Compound	Symmetry	System	Functional	Remark	Surface energy γ [J/m^2]	observed
PtPdSi	I-4m2	(100) surface, 12.1 Å film	MACE-MPA-0 (machine-learned potential)	doubtful	1.29	-
millerite (NiS)	-	(11-20) slab, 4.7 Å thick layer	LDA	-	1.12	-
trigonal InGaAsP	P3m1, #156	(11-20) slab, 4.1 Å thick layer	r2SCAN+D4	doubtful: it includes the strain energy of another functional's geometry	0.61	-
tetragonal YNi2B2C	I4/mmm, #139	(100) slab, 7.0 Å thick layer	PET-OMat-S (machine-learned potential)	-	2.04	-
hexagonal HfSi	P63/mmc, #194	(10-10) slab, 15.9 Å thick layer	MS2	doubtful: it includes the strain energy of another functional's geometry	1.46	-
monoclinic NbAs2	C2/m, #12	(100) slab, 4.0 Å thick layer	MACE-MPA-0 (machine-learned potential)	-	1.03	-
baddeleyite-type TiO2	P21/c, #14	(010) slab, 4.9 Å thick layer	RPBE	doubtful: it includes the strain energy of another functional's geometry	1.32	TiO2 (rutile, P42/mnm): mean surface energy 2.2 J/m² (calorimetry)
cubic HfSiO4	F-43m, #216	(110) slab, 11.7 Å thick layer	PBE	doubtful: it includes the strain energy of another functional's geometry	1.56	-